Simulation summary

Within PET-MAD-S 1.6+D3(BJ) (machine-learned potential), MgY2Te4 (R-3m) is found to have a bulk modulus of 28 GPa.

tetragonal ordered In$_{0.5}$Ga$_{0.5}$Sb (P$\bar{4}$m2, no. 115) was studied in r2SCAN meta-GGA, where its bulk modulus equals 53 GPa.

monoclinic Cu$_3$NiPt$_2$ (C2/m, no. 12) was studied in PET-OMat-S (machine-learned potential), where its bulk modulus equals 181 GPa.

Within PET-OMat-S (machine-learned potential), tetragonal Co$_5$Rh$_3$ (I$\bar{4}$m2, no. 119) is found to have a bulk modulus of 87 GPa.